DFT results

We ran r²SCAN-D4//ωB97X-D3(BJ) on the gas-phase dissociative ionization e⁻ + BCl2(dmae) → BCl(dmae) + Cl⁺ + 2 e⁻ (dmae: 2-dimethylaminoethoxo) (remark: not checked against measurements) and found that its thermochemical reaction threshold ΔE(0 K) is 18.00 eV.
When the gas-phase dissociative electron attachment e⁻ + Mo(EtCp)2H → Mo(EtCp)H + EtCp⁻ is calculated with r²SCAN-D4//ωB97X-D3(BJ) (remark: not checked against measurements; a ground state's spin is unsure), the thermochemical reaction threshold ΔE(0 K) is 3.23 eV.
We ran ωB97M-V//ωB97X-D3(BJ) on the reaction MoCl4I(g) + e⁻ → MoCl4⁺(g) + I⁻(g) + e⁻ (remark: not checked against measurements) and found that its thermochemical reaction threshold ΔE(0 K) is 6.39 eV.
When the electron-induced loss of a singly charged bromine cation from gas-phase PFBr leaving neutral PF and 2 free electrons is calculated with PBE0-D3(BJ)//ωB97X-D3(BJ) (remark: not checked against measurements), the thermochemical reaction threshold ΔE(0 K) is 14.69 eV.